Computed values

BLYP gives TlTiO(PO4) (space group Pna21) a static ε$_{r}$ of 25.0.
BEEF-vdW gives tetragonal TlInSe$_{2}$ a B$_{0}$ of 22 GPa.
r²SCAN0 predicts that rhombohedral B4C (space group R-3m) (remark: of the electrons alone, at long wavelengths) has a refractive index (RI) of 2.65 and a birefringence Δn of 0.244. Experimentally, it has a refractive index of 3.231 (trigonal, at 589 nm).
r²SCAN0 gives Ca3ZrSi2O9 (space group P21/c) a static ε$_{r}$ of 10.7. As measured, Ca3ZrSi2O9 (P21/c) has a static permittivity of 10.6 (cuspidine, ceramic, microwave frequency).